DFT results

Formula  Symmetry  Case  Method  Remark  Result
Y₂Pd₂In  P4/mbm  at the r2SCAN equilibrium geometry  HSE06  -  ballistic conductance per area (across the (001) plane) 0.386 ×10¹⁵ S/m²; ballistic conductance per area (across the (100) plane) 0.264 ×10¹⁵ S/m²; ballistic conductance per area (across the (110) plane) 0.258 ×10¹⁵ S/m²; ballistic conductance per area (across the (101) plane) 0.389 ×10¹⁵ S/m²; ballistic conductance per area (across the (111) plane) 0.383 ×10¹⁵ S/m²
solid Ru(acac)3  -  molecular crystal, space group P21/c, 4 formula units per primitive cell, an ordered model of a disordered crystal  rev-vdW-DF2  this method missed its lab check on differences between like compounds  change in zero-point energy on sublimation -5.4 kJ/mol